First-principles data

| Formula | Space group | System | Method | Remark | Result |
|---|---|---|---|---|---|
| CsLiTeCl6 | P312 | at 6 GPa | DFT-PBEsol | doubtful: two programs disagree under PBEsol | double refraction (ne − no) -0.035 |
| NbAs₂ | P6₄22, hexagonal | - | DFT-r2SCAN | - | lowest optical phonon frequency at Γ (imaginary shown as negative) 84.57 cm^-1 |
| SrCaNi₂Zn | Imm2, orthorhombic | at the lattice parameters of SrCaPd₂Zn | PET-OMat-S (machine-learned potential) | - | lowest optical phonon frequency at Γ (imaginary shown as negative) 83.50 cm^-1 |
| BaMn2Bi2 | I4/mmm | at 2 GPa | PBEsol+DMFT | - | computed E_gap 0.00 eV |